Relaxed structures from a DFT study of Ca on Ga's site next to P on N's site in GaN (P63mc)

They can include metastable forms and reference structures, such as a clean host or a free molecule. Learned potentials proposed many of the starting structures, and made any amorphous part.

A periodic cell (CaGa149N149P, charge +1), relaxed in r2SCAN:
300
Lattice="15.919 0 0 -7.9595 13.7863 0 0 0 15.5531" pbc="T T T"
Ga 9.547 1.839 0.004
Ga 7.984 4.619 0.006
Ga 1.569 4.717 0.001
Ga 4.825 4.735 0.018
Ga -3.179 7.319 0.003
Ga 9.55 7.32 0.002
Ga 3.188 7.404 0.005
Ga 6.389 7.39 0.004
Ga -4.758 9.968 0.015
Ga 4.764 10.107 0.004
Ga 7.952 10.081 0.001
Ga -3.228 12.747 0.021
Ga -0.019 12.855 0.008
Ga 6.515 1.964 0.082
Ga -6.325 12.573 0.124
Ga 3.326 2.297 0.315
N 12.737 1.829 1.948
N -0.006 7.361 1.948
N -1.601 10.109 1.949
N 3.178 12.867 1.948
N 6.359 1.844 1.965
N 9.541 1.834 1.952
N -1.582 4.588 1.951
N 1.604 4.617 1.964
N 4.783 4.626 1.969
N 7.957 4.591 1.954
N 11.144 4.583 1.95
N -3.183 7.336 1.956
N 9.553 7.337 1.954
N 3.187 7.369 1.958
N 6.379 7.362 1.955
N -4.771 10.078 1.965
N 1.586 10.116 1.951
N 4.776 10.11 1.956
N 7.965 10.104 1.954
N -6.359 12.822 2.03
N -3.196 12.867 1.958
N -0.011 12.868 1.955
N 6.369 12.858 1.956
N 0.028 1.826 2.103
N 3.231 1.915 2.133
Ga 4.795 0.899 2.648
Ga 7.976 0.905 2.613
Ga 11.15 0.917 2.591
Ga 14.341 0.92 2.604
Ga 0.009 3.666 2.609
Ga 6.365 3.707 2.623
Ga 9.556 3.673 2.597
Ga 12.746 3.666 2.586
Ga -1.587 6.421 2.592
Ga 7.961 6.435 2.601
Ga 11.147 6.419 2.595
Ga 1.587 6.46 2.599
Ga 4.782 6.474 2.609
Ga -3.176 9.165 2.603
Ga -0.003 9.194 2.591
Ga 3.18 9.205 2.599
Ga 6.366 9.198 2.599
Ga 9.548 9.172 2.602
Ga -4.762 11.904 2.639
Ga -1.591 11.937 2.6
Ga 1.592 11.949 2.593
Ga 7.936 11.931 2.63
Ga 4.771 11.951 2.594
Ga 1.593 0.91 2.651
Ga 3.185 3.781 2.713
N 7.958 0.919 4.55
N 11.139 0.919 4.542
N 9.55 3.673 4.545
N 12.738 3.672 4.542
N -1.589 6.431 4.545
N 1.593 6.448 4.549
N 7.958 6.43 4.549
N 11.143 6.427 4.545
N -3.179 9.18 4.549
N -0.001 9.195 4.542
N 3.181 9.199 4.548
N 6.367 9.193 4.547
N 9.55 9.181 4.549
N -1.59 11.944 4.546
N 4.771 11.948 4.545
N 1.588 11.951 4.543
N 1.618 0.905 4.593
N 4.791 0.912 4.577
N 14.318 0.911 4.565
N 0.007 3.691 4.569
N 3.188 3.708 4.624
N 6.367 3.679 4.558
N 4.779 6.448 4.554
N -4.765 11.93 4.573
N 7.955 11.942 4.57
Ga -0.001 1.839 5.17
Ga 3.194 1.843 5.209
Ga 6.379 1.842 5.203
Ga 9.556 1.838 5.188
Ga 12.733 1.836 5.186
Ga -1.593 4.595 5.187
Ga 1.573 4.622 5.215
Ga 4.794 4.622 5.216
Ga 7.968 4.597 5.194
Ga 11.148 4.589 5.182
Ga -3.181 7.341 5.185
Ga 9.554 7.343 5.188
Ga -0.005 7.359 5.185
Ga 3.182 7.365 5.191
Ga 6.373 7.361 5.193
Ga -4.773 10.086 5.192
Ga -1.591 10.103 5.187
Ga 1.589 10.113 5.186
Ga 4.774 10.113 5.186
Ga 7.959 10.1 5.191
Ga -6.364 12.853 5.202
Ga -3.175 12.854 5.202
Ga 0 12.863 5.19
Ga 3.181 12.868 5.183
Ga 6.357 12.867 5.194
N -0.002 1.839 7.134
N 6.375 1.843 7.145
N 9.548 1.837 7.138
N 12.729 1.837 7.138
N -1.596 4.595 7.139
N 7.962 4.594 7.143
N 11.14 4.591 7.133
N -3.185 7.345 7.135
N 9.552 7.344 7.137
N -0.003 7.358 7.135
N 3.184 7.358 7.14
N 6.372 7.356 7.141
N -4.775 10.092 7.137
N -1.593 10.107 7.137
N 1.588 10.113 7.137
N 4.775 10.11 7.136
N 7.96 10.098 7.135
N -6.366 12.857 7.149
N -3.178 12.859 7.141
N -0.002 12.868 7.139
N 3.179 12.866 7.134
N 6.361 12.864 7.141
N 3.191 1.844 7.157
N 1.584 4.611 7.153
N 4.793 4.61 7.151
Ga 1.584 0.918 7.762
Ga 4.788 0.911 7.761
Ga 7.963 0.917 7.781
Ga 11.141 0.916 7.773
Ga 14.324 0.918 7.766
Ga -0.005 3.677 7.772
Ga 3.187 3.701 7.752
Ga 6.374 3.679 7.786
Ga 9.554 3.674 7.778
Ga 12.732 3.675 7.77
Ga -1.591 6.432 7.773
Ga 1.588 6.449 7.781
Ga 4.778 6.449 7.783
Ga 7.96 6.433 7.779
Ga 11.144 6.426 7.774
Ga -3.181 9.179 7.774
Ga -0.001 9.192 7.777
Ga 3.182 9.197 7.776
Ga 6.366 9.192 7.777
Ga 9.549 9.18 7.775
Ga -4.77 11.929 7.759
Ga -1.587 11.94 7.778
Ga 1.591 11.948 7.777
Ga 4.768 11.947 7.774
Ga 7.949 11.936 7.758
N 1.586 0.916 9.728
N 4.791 0.904 9.708
N 7.955 0.917 9.736
N 11.133 0.915 9.724
N 14.319 0.915 9.724
N 0 3.681 9.727
N 3.191 3.716 9.69
N 6.367 3.675 9.74
N 9.549 3.673 9.731
N 12.731 3.676 9.718
N -1.59 6.434 9.722
N 1.59 6.45 9.728
N 4.777 6.448 9.732
N 7.957 6.429 9.731
N 11.142 6.426 9.726
N -3.18 9.179 9.724
N -0.002 9.193 9.729
N 3.18 9.198 9.726
N 6.364 9.192 9.728
N 9.547 9.179 9.725
N -4.766 11.921 9.702
N -1.591 11.94 9.729
N 1.587 11.95 9.729
N 4.766 11.947 9.723
N 7.944 11.929 9.7
Ga 3.207 1.875 10.247
Ga -0.024 1.848 10.346
Ga 1.595 4.612 10.347
Ga -6.37 12.822 10.287
Ga -3.19 12.848 10.34
Ga 6.363 12.855 10.347
Ga 6.367 1.837 10.359
Ga 9.55 1.836 10.367
Ga 12.722 1.84 10.351
Ga -1.601 4.599 10.355
Ga 4.779 4.614 10.358
Ga 7.962 4.595 10.368
Ga 11.143 4.59 10.367
Ga -3.184 7.342 10.363
Ga 9.553 7.343 10.365
Ga -0.005 7.356 10.368
Ga 3.182 7.365 10.365
Ga 6.371 7.359 10.365
Ga -4.775 10.085 10.354
Ga -1.595 10.102 10.366
Ga 1.588 10.112 10.366
Ga 4.772 10.112 10.364
Ga 7.958 10.101 10.363
Ga -0.003 12.862 10.366
Ga 3.18 12.866 10.367
N 3.23 1.915 12.17
N -6.365 12.808 12.226
N -0.013 1.844 12.342
N 6.347 1.836 12.34
N 9.533 1.834 12.323
N 12.711 1.841 12.293
N -1.605 4.599 12.297
N 1.61 4.622 12.295
N 4.787 4.624 12.316
N 7.956 4.589 12.325
N 11.139 4.585 12.32
N -3.187 7.337 12.313
N 9.551 7.336 12.318
N -0.006 7.358 12.32
N 3.186 7.369 12.316
N 6.376 7.362 12.317
N -4.777 10.071 12.305
N -1.602 10.108 12.32
N 1.585 10.116 12.319
N 4.773 10.109 12.315
N 7.964 10.103 12.319
N -3.207 12.848 12.301
N 6.368 12.84 12.292
N -0.015 12.867 12.324
N 3.178 12.866 12.321
Ga 1.64 0.914 12.619
Ga 4.735 0.913 12.841
Ga 7.946 0.914 12.944
Ga 14.269 0.883 12.938
Ga 0.006 3.738 12.945
Ga 3.193 3.713 12.924
Ga 6.359 3.688 12.941
Ga 4.78 6.466 12.95
Ga -4.788 11.892 12.936
Ga -1.605 11.943 12.948
Ga 7.961 11.944 12.937
Ga 11.133 0.918 12.956
Ga 9.551 3.672 12.956
Ga 12.738 3.669 12.954
Ga -1.594 6.429 12.96
Ga 7.957 6.432 12.952
Ga 11.144 6.421 12.957
Ga 1.594 6.458 12.955
Ga -3.182 9.166 12.954
Ga -0.005 9.195 12.957
Ga 3.18 9.204 12.957
Ga 6.366 9.199 12.952
Ga 9.546 9.168 12.954
Ga 4.77 11.943 12.958
Ga 1.585 11.95 12.958
P 2.466 0.67 14.736
N 4.279 0.754 14.796
N 14.141 0.799 14.832
N 0.029 3.882 14.845
N 7.901 0.916 14.91
N 11.087 0.915 14.908
N 6.349 3.7 14.913
N 9.541 3.669 14.914
N 12.742 3.665 14.909
N 3.236 3.878 14.898
N -1.598 6.449 14.91
N 7.95 6.429 14.909
N 11.14 6.414 14.912
N 1.607 6.525 14.906
N 4.798 6.518 14.905
N -3.16 9.138 14.906
N 9.534 9.147 14.912
N -0.007 9.213 14.909
N 3.175 9.219 14.909
N 6.365 9.207 14.907
N -4.742 11.749 14.906
N 4.744 11.914 14.908
N 7.958 11.935 14.91
N -1.612 11.955 14.909
N 1.568 11.961 14.912
Ca 0.138 1.747 15.41
Ga 12.711 1.815 15.541
Ga -1.58 4.608 15.543
Ga -0.014 7.376 15.545
Ga -1.6 10.096 15.549
Ga 3.173 12.865 15.546
Ga 11.155 4.578 15.551
Ga 1.583 10.123 15.551
Ga 6.321 12.84 15.551

A periodic cell (CaGa149N149P, net moment 1 μB), relaxed in r2SCAN:
300
Lattice="15.919 0 0 -7.9595 13.7863 0 0 0 15.5531" pbc="T T T"
Ga 6.397 1.843 0.001
Ga 9.521 1.843 0.001
Ga 4.777 4.596 -0.001
Ga 7.959 4.602 0
Ga 11.141 4.596 -0.001
Ga 6.373 7.35 0
Ga 9.545 7.35 0
Ga -3.204 7.376 0.001
Ga 3.202 7.376 0.001
Ga -4.766 10.082 0.001
Ga 4.765 10.082 0.001
Ga 7.959 10.108 -0.001
P -0.001 1.838 2.05
N 3.286 1.838 1.955
N 6.399 1.848 1.954
N 9.518 1.848 1.954
N 12.632 1.838 1.955
N 4.781 4.599 1.955
N 7.959 4.602 1.954
N 11.137 4.599 1.956
N -1.644 4.684 1.955
N 1.642 4.684 1.955
N 6.372 7.35 1.954
N 9.546 7.35 1.954
N -3.209 7.376 1.954
N -0.001 7.367 1.954
N 3.208 7.376 1.954
N -4.769 10.077 1.954
N -1.594 10.109 1.953
N 1.592 10.109 1.953
N 4.768 10.077 1.954
N 7.959 10.104 1.955
N -6.317 12.779 1.955
N 6.315 12.779 1.955
N -3.172 12.86 1.954
N -0.001 12.868 1.953
N 3.17 12.86 1.954
Ga 1.848 0.771 2.645
Ga 14.07 0.771 2.645
Ga 4.847 0.911 2.599
Ga 7.959 0.916 2.601
Ga 11.071 0.911 2.599
Ga 3.189 3.68 2.594
Ga 6.372 3.682 2.592
Ga 9.545 3.682 2.592
Ga 12.729 3.68 2.594
Ga -0.001 3.973 2.645
Ga 4.782 6.436 2.592
Ga 7.959 6.434 2.594
Ga 11.135 6.436 2.592
Ga -1.622 6.5 2.599
Ga 1.62 6.5 2.599
Ga -3.182 9.193 2.601
Ga -0.001 9.202 2.591
Ga 3.18 9.193 2.601
Ga 6.369 9.184 2.592
Ga 9.549 9.184 2.592
Ga -4.734 11.89 2.599
Ga -1.583 11.943 2.591
Ga 1.582 11.943 2.591
Ga 4.732 11.89 2.599
Ga 7.959 11.941 2.594
N 6.369 3.677 4.547
N 9.548 3.677 4.547
N 4.776 6.436 4.547
N 7.959 6.434 4.547
N 11.141 6.436 4.547
N -0.001 9.195 4.545
N 6.366 9.189 4.547
N 9.552 9.189 4.547
N -1.589 11.946 4.545
N 1.587 11.946 4.545
N 1.631 0.896 4.586
N 4.789 0.916 4.554
N 7.959 0.916 4.552
N 11.128 0.916 4.554
N 14.287 0.896 4.586
N -0.001 3.722 4.586
N 3.183 3.676 4.552
N 12.735 3.676 4.552
N -1.597 6.448 4.554
N 1.595 6.448 4.554
N -3.181 9.193 4.552
N 3.18 9.193 4.552
N -4.766 11.937 4.554
N 4.765 11.937 4.554
N 7.959 11.948 4.552
Ga -0.001 1.838 5.151
Ga 3.21 1.845 5.209
Ga 6.376 1.841 5.192
Ga 9.542 1.841 5.192
Ga 12.708 1.845 5.209
Ga -1.612 4.615 5.209
Ga 1.611 4.615 5.209
Ga 4.781 4.599 5.183
Ga 7.959 4.598 5.187
Ga 11.136 4.599 5.183
Ga -3.191 7.359 5.192
Ga -0.001 7.362 5.189
Ga 3.19 7.359 5.192
Ga 6.369 7.352 5.187
Ga 9.549 7.352 5.187
Ga -4.775 10.101 5.192
Ga -1.591 10.111 5.189
Ga 1.589 10.111 5.189
Ga 4.773 10.101 5.192
Ga 7.959 10.103 5.183
Ga -6.361 12.841 5.209
Ga 6.36 12.841 5.209
Ga -3.176 12.863 5.189
Ga -0.001 12.865 5.189
Ga 3.175 12.863 5.189
N -0.001 1.838 7.116
N 6.37 1.841 7.141
N 9.548 1.841 7.141
N 4.779 4.598 7.134
N 7.959 4.597 7.138
N 11.138 4.598 7.134
N -3.188 7.354 7.141
N -0.001 7.357 7.138
N 3.187 7.354 7.141
N 6.368 7.352 7.138
N 9.55 7.352 7.138
N -4.777 10.106 7.141
N -1.592 10.11 7.14
N 1.591 10.11 7.14
N 4.776 10.106 7.141
N 7.959 10.105 7.134
N -3.181 12.865 7.138
N -0.001 12.867 7.14
N 3.18 12.865 7.138
N 3.187 1.839 7.154
N 12.731 1.839 7.154
N -1.595 4.599 7.154
N 1.593 4.599 7.154
N -6.367 12.864 7.154
N 6.365 12.864 7.154
Ga 1.585 0.923 7.783
Ga 4.783 0.915 7.779
Ga 7.959 0.918 7.78
Ga 11.134 0.915 7.779
Ga 14.333 0.923 7.783
Ga -0.001 3.669 7.783
Ga 3.193 3.682 7.777
Ga 6.369 3.679 7.779
Ga 9.549 3.679 7.779
Ga 12.725 3.682 7.777
Ga -1.593 6.443 7.779
Ga 1.591 6.443 7.779
Ga 4.778 6.434 7.779
Ga 7.959 6.434 7.779
Ga 11.14 6.434 7.779
Ga -3.184 9.191 7.78
Ga -0.001 9.194 7.781
Ga 3.182 9.192 7.78
Ga 6.368 9.188 7.779
Ga 9.55 9.188 7.779
Ga -4.768 11.943 7.779
Ga -1.59 11.947 7.781
Ga 1.589 11.947 7.781
Ga 4.767 11.943 7.779
Ga 7.959 11.937 7.777
N 1.584 0.923 9.746
N 4.783 0.914 9.724
N 7.959 0.918 9.728
N 11.134 0.914 9.724
N 14.334 0.923 9.746
N -0.001 3.668 9.746
N 3.192 3.682 9.719
N 6.368 3.678 9.729
N 9.55 3.678 9.729
N 12.725 3.682 9.719
N -1.593 6.443 9.724
N 1.591 6.443 9.724
N 4.777 6.434 9.729
N 7.959 6.434 9.73
N 11.141 6.434 9.729
N -3.183 9.192 9.728
N -0.001 9.193 9.731
N 3.182 9.192 9.728
N 6.368 9.189 9.729
N 9.55 9.189 9.729
N -4.768 11.943 9.724
N -1.591 11.947 9.731
N 1.59 11.947 9.731
N 4.767 11.943 9.724
N 7.959 11.938 9.719
Ga 3.198 1.844 10.348
Ga 12.72 1.844 10.348
Ga -1.605 4.605 10.348
Ga 1.604 4.605 10.348
Ga -6.366 12.851 10.348
Ga 6.365 12.851 10.348
Ga -0.001 1.838 10.426
Ga 6.371 1.84 10.367
Ga 9.547 1.84 10.367
Ga 4.78 4.598 10.373
Ga 7.959 4.596 10.37
Ga 11.138 4.598 10.373
Ga -3.188 7.355 10.367
Ga -0.001 7.356 10.371
Ga 3.186 7.355 10.367
Ga 6.368 7.352 10.37
Ga 9.55 7.352 10.37
Ga -4.776 10.106 10.367
Ga -1.592 10.11 10.37
Ga 1.591 10.11 10.37
Ga 4.774 10.106 10.367
Ga 7.959 10.104 10.373
Ga -3.182 12.866 10.371
Ga -0.001 12.867 10.37
Ga 3.18 12.866 10.371
N 6.377 1.843 12.314
N 9.541 1.843 12.314
N 3.224 1.853 12.286
N 12.693 1.853 12.286
N -1.626 4.624 12.286
N 1.625 4.624 12.286
N 4.781 4.599 12.324
N 7.959 4.598 12.321
N 11.137 4.599 12.324
N -3.194 7.359 12.314
N -0.001 7.355 12.321
N 3.193 7.359 12.314
N 6.369 7.352 12.321
N 9.549 7.352 12.321
N -4.776 10.099 12.314
N -1.593 10.11 12.32
N 1.591 10.11 12.32
N 4.774 10.099 12.314
N 7.959 10.103 12.324
N -6.361 12.824 12.286
N 6.359 12.824 12.286
N -3.183 12.866 12.321
N -0.001 12.867 12.32
N 3.181 12.866 12.321
N -0.001 1.838 12.436
Ga 1.699 0.857 12.912
Ga 14.219 0.857 12.912
Ga -0.001 3.801 12.912
Ga 4.798 0.919 12.963
Ga 7.959 0.919 12.958
Ga 11.12 0.919 12.963
Ga 3.188 3.679 12.959
Ga 6.37 3.678 12.962
Ga 9.548 3.678 12.962
Ga 12.73 3.679 12.959
Ga 4.778 6.436 12.962
Ga 7.959 6.434 12.96
Ga 11.14 6.436 12.962
Ga -1.604 6.453 12.963
Ga 1.602 6.453 12.963
Ga -3.184 9.191 12.958
Ga -0.001 9.194 12.962
Ga 3.183 9.191 12.958
Ga 6.366 9.188 12.962
Ga 9.551 9.188 12.962
Ga -4.765 11.929 12.963
Ga -1.59 11.947 12.962
Ga 1.589 11.947 12.962
Ga 4.764 11.929 12.963
Ga 7.959 11.943 12.959
N 1.887 0.748 14.813
N 14.031 0.748 14.813
N -0.001 4.018 14.813
N 4.851 0.913 14.909
N 7.959 0.914 14.907
N 11.067 0.913 14.909
N 3.18 3.675 14.918
N 6.372 3.681 14.915
N 9.546 3.681 14.915
N 12.738 3.675 14.918
N 4.782 6.435 14.915
N 7.959 6.434 14.912
N 11.136 6.435 14.915
N -1.625 6.503 14.909
N 1.624 6.503 14.909
N -3.18 9.193 14.907
N -0.001 9.201 14.912
N 3.179 9.193 14.907
N 6.369 9.185 14.915
N 9.549 9.185 14.915
N -4.733 11.885 14.909
N -1.583 11.943 14.912
N 1.582 11.943 14.912
N 4.732 11.885 14.909
N 7.959 11.952 14.918
Ca -0.001 1.838 14.994
Ga 3.255 1.816 15.543
Ga 12.663 1.816 15.543
Ga -1.609 4.669 15.543
Ga 1.608 4.669 15.543
Ga -0.001 7.364 15.543
Ga -1.593 10.11 15.549
Ga 1.591 10.11 15.549
Ga -6.313 12.817 15.543
Ga 6.312 12.817 15.543
Ga -3.175 12.862 15.543
Ga -0.001 12.867 15.549
Ga 3.173 12.862 15.543

A periodic cell (CaGa149N149P, charge -1), relaxed in r2SCAN:
300
Lattice="15.919 0 0 -7.9595 13.7863 0 0 0 15.5531" pbc="T T T"
Ga 6.392 1.843 0.004
Ga 9.525 1.843 0.004
Ga 4.769 4.592 0
Ga 7.958 4.601 0.001
Ga 11.147 4.592 0
Ga -3.202 7.372 0.004
Ga 3.199 7.373 0.004
Ga 6.371 7.35 0.001
Ga 9.545 7.35 0.001
Ga -4.768 10.086 0.004
Ga 4.765 10.086 0.004
Ga 7.958 10.117 0
P -0.001 1.838 1.882
N 3.273 1.833 1.958
N 6.395 1.846 1.957
N 9.521 1.846 1.957
N 12.643 1.833 1.958
N 4.778 4.597 1.955
N 7.958 4.601 1.955
N 11.139 4.597 1.955
N -1.634 4.677 1.958
N 1.631 4.677 1.958
N -3.206 7.374 1.957
N -0.001 7.368 1.954
N 3.204 7.374 1.957
N 6.371 7.35 1.955
N 9.546 7.35 1.955
N -4.769 10.081 1.957
N -1.594 10.11 1.953
N 1.591 10.11 1.953
N 4.766 10.081 1.957
N 7.958 10.106 1.955
N -6.319 12.791 1.958
N 6.316 12.791 1.958
N -3.172 12.86 1.954
N -0.001 12.868 1.953
N 3.169 12.86 1.954
Ga 4.829 0.913 2.597
Ga 7.958 0.916 2.6
Ga 11.088 0.913 2.597
Ga 3.177 3.673 2.588
Ga 6.368 3.68 2.591
Ga 9.548 3.68 2.591
Ga 12.74 3.673 2.588
Ga 4.778 6.434 2.591
Ga 7.958 6.434 2.593
Ga 11.138 6.434 2.591
Ga -1.615 6.484 2.597
Ga 1.612 6.484 2.597
Ga -3.183 9.192 2.6
Ga -0.001 9.199 2.59
Ga 3.18 9.192 2.6
Ga 6.368 9.188 2.591
Ga 9.548 9.188 2.591
Ga -4.745 11.904 2.597
Ga -1.586 11.944 2.59
Ga 1.583 11.944 2.59
Ga 4.742 11.904 2.597
Ga 7.958 11.955 2.588
Ga 1.769 0.816 2.657
Ga 14.148 0.816 2.657
Ga -0.001 3.882 2.657
N 6.369 3.677 4.546
N 9.547 3.677 4.546
N 4.776 6.436 4.546
N 7.958 6.434 4.547
N 11.14 6.436 4.546
N -0.001 9.196 4.546
N 6.365 9.188 4.546
N 9.551 9.188 4.546
N -1.589 11.946 4.546
N 1.586 11.946 4.546
N 1.639 0.891 4.606
N 4.791 0.916 4.554
N 7.958 0.915 4.552
N 11.125 0.915 4.554
N 14.277 0.891 4.606
N -0.001 3.733 4.606
N 3.182 3.676 4.552
N 12.734 3.676 4.552
N -1.599 6.45 4.554
N 1.596 6.45 4.554
N -3.182 9.193 4.552
N 3.179 9.193 4.552
N -4.765 11.935 4.554
N 4.763 11.935 4.554
N 7.958 11.949 4.551
Ga -0.001 1.838 5.118
Ga 3.205 1.841 5.207
Ga 6.374 1.84 5.189
Ga 9.543 1.84 5.189
Ga 12.712 1.841 5.207
Ga -1.607 4.614 5.207
Ga 1.604 4.614 5.207
Ga 4.777 4.597 5.178
Ga 7.958 4.597 5.185
Ga 11.14 4.597 5.178
Ga -3.191 7.358 5.189
Ga -0.001 7.36 5.186
Ga 3.188 7.358 5.189
Ga 6.367 7.352 5.185
Ga 9.549 7.352 5.185
Ga -4.775 10.103 5.189
Ga -1.591 10.111 5.187
Ga 1.589 10.111 5.187
Ga 4.773 10.103 5.189
Ga 7.958 10.107 5.178
Ga -6.36 12.847 5.207
Ga 6.357 12.847 5.207
Ga -3.179 12.864 5.186
Ga -0.001 12.865 5.187
Ga 3.176 12.864 5.186
N -0.001 1.838 7.107
N 6.371 1.841 7.139
N 9.545 1.841 7.139
N 4.782 4.6 7.131
N 7.958 4.597 7.138
N 11.134 4.6 7.131
N -3.19 7.355 7.139
N -0.001 7.359 7.136
N 3.187 7.355 7.139
N 6.368 7.352 7.138
N 9.549 7.352 7.138
N -4.777 10.105 7.139
N -1.593 10.11 7.14
N 1.59 10.11 7.14
N 4.775 10.105 7.139
N 7.958 10.101 7.131
N -3.18 12.864 7.136
N -0.001 12.867 7.14
N 3.177 12.864 7.136
N 3.192 1.841 7.155
N 12.724 1.841 7.155
N -1.6 4.603 7.155
N 1.598 4.603 7.155
N -6.366 12.857 7.155
N 6.363 12.857 7.155
Ga 1.583 0.924 7.767
Ga 4.783 0.915 7.775
Ga 7.958 0.919 7.779
Ga 11.133 0.915 7.775
Ga 14.333 0.924 7.767
Ga -0.001 3.668 7.767
Ga 3.193 3.683 7.772
Ga 6.368 3.679 7.777
Ga 9.549 3.679 7.777
Ga 12.723 3.683 7.772
Ga -1.594 6.444 7.775
Ga 1.591 6.444 7.775
Ga 4.777 6.434 7.777
Ga 7.958 6.434 7.778
Ga 11.139 6.434 7.777
Ga -3.185 9.191 7.779
Ga -0.001 9.193 7.78
Ga 3.182 9.191 7.779
Ga 6.367 9.189 7.777
Ga 9.549 9.189 7.777
Ga -4.769 11.943 7.775
Ga -1.592 11.947 7.78
Ga 1.589 11.947 7.78
Ga 4.766 11.943 7.775
Ga 7.958 11.936 7.772
N 1.587 0.921 9.731
N 4.787 0.912 9.72
N 7.958 0.918 9.728
N 11.129 0.912 9.72
N 14.329 0.921 9.731
N -0.001 3.673 9.731
N 3.196 3.684 9.712
N 6.368 3.678 9.728
N 9.548 3.678 9.728
N 12.72 3.684 9.712
N -1.594 6.448 9.72
N 1.591 6.448 9.72
N 4.776 6.435 9.728
N 7.958 6.434 9.73
N 11.14 6.435 9.728
N -3.184 9.192 9.728
N -0.001 9.193 9.731
N 3.181 9.192 9.728
N 6.366 9.189 9.728
N 9.55 9.189 9.728
N -4.765 11.941 9.72
N -1.591 11.947 9.731
N 1.589 11.947 9.731
N 4.762 11.941 9.72
N 7.958 11.933 9.712
Ga 3.199 1.846 10.335
Ga 12.718 1.846 10.335
Ga -1.608 4.606 10.335
Ga 1.605 4.606 10.335
Ga -6.367 12.85 10.335
Ga 6.365 12.85 10.335
Ga -0.001 1.838 10.404
Ga 6.369 1.839 10.369
Ga 9.547 1.839 10.369
Ga 4.779 4.598 10.373
Ga 7.958 4.596 10.371
Ga 11.138 4.598 10.373
Ga -3.187 7.355 10.369
Ga -0.001 7.355 10.372
Ga 3.185 7.355 10.369
Ga 6.366 7.353 10.371
Ga 9.55 7.353 10.371
Ga -4.776 10.107 10.369
Ga -1.593 10.11 10.371
Ga 1.591 10.11 10.371
Ga 4.773 10.107 10.369
Ga 7.958 10.105 10.373
Ga -3.183 12.866 10.372
Ga -0.001 12.867 10.371
Ga 3.181 12.866 10.372
N 6.376 1.843 12.315
N 9.54 1.843 12.315
N 3.231 1.858 12.268
N 12.686 1.858 12.268
N -1.634 4.627 12.268
N 1.631 4.627 12.268
N 4.781 4.6 12.323
N 7.958 4.598 12.321
N 11.135 4.6 12.323
N -3.194 7.359 12.316
N -0.001 7.354 12.322
N 3.191 7.359 12.315
N 6.368 7.352 12.321
N 9.548 7.352 12.321
N -4.776 10.099 12.315
N -1.593 10.11 12.321
N 1.591 10.11 12.321
N 4.773 10.099 12.315
N 7.958 10.102 12.323
N -6.362 12.816 12.268
N 6.359 12.816 12.268
N -3.184 12.867 12.322
N -0.001 12.867 12.321
N 3.182 12.867 12.322
N -0.001 1.838 12.391
Ga 1.704 0.854 12.882
Ga 14.212 0.854 12.882
Ga -0.001 3.808 12.882
Ga 4.792 0.921 12.967
Ga 7.958 0.92 12.961
Ga 11.125 0.921 12.967
Ga 3.184 3.677 12.956
Ga 6.368 3.677 12.964
Ga 9.548 3.677 12.964
Ga 12.733 3.677 12.956
Ga -1.604 6.448 12.967
Ga 1.601 6.448 12.967
Ga 4.776 6.435 12.964
Ga 7.958 6.434 12.961
Ga 11.14 6.435 12.964
Ga -3.186 9.191 12.961
Ga -0.001 9.192 12.964
Ga 3.183 9.191 12.962
Ga 6.366 9.189 12.964
Ga 9.551 9.189 12.964
Ga -4.77 11.932 12.967
Ga -1.592 11.948 12.964
Ga 1.59 11.948 12.964
Ga 4.768 11.932 12.967
Ga 7.958 11.947 12.956
N 1.904 0.739 14.765
N 14.013 0.739 14.765
N -0.001 4.038 14.765
N 4.847 0.916 14.912
N 7.958 0.916 14.909
N 11.069 0.917 14.912
Ca -0.001 1.838 14.913
N 3.176 3.673 14.914
N 6.37 3.682 14.916
N 9.546 3.682 14.916
N 12.74 3.673 14.914
N 4.781 6.435 14.916
N 7.958 6.434 14.912
N 11.135 6.435 14.916
N -1.627 6.498 14.912
N 1.625 6.498 14.912
N -3.182 9.193 14.909
N -0.001 9.2 14.913
N 3.179 9.193 14.909
N 6.369 9.185 14.916
N 9.547 9.185 14.916
N -4.738 11.887 14.912
N -1.585 11.944 14.913
N 1.582 11.944 14.913
N 4.736 11.887 14.912
N 7.958 11.956 14.914
Ga 3.232 1.811 15.548
Ga 12.684 1.811 15.548
Ga -1.594 4.652 15.548
Ga 1.591 4.652 15.548
Ga -0.001 7.358 15.543
Ga -1.594 10.11 15.55
Ga 1.591 10.11 15.55
Ga -6.32 12.838 15.548
Ga 6.317 12.838 15.548
Ga -3.181 12.865 15.543
Ga -0.001 12.868 15.55
Ga 3.178 12.865 15.543
